revTPSS gives 1T-MoTe2 (at 1 GPa) (remark: doubtful: it includes the strain energy of another functional's geometry) an enthalpy relative to the trigonal prismatic 2H phase of 179.7 meV per atom.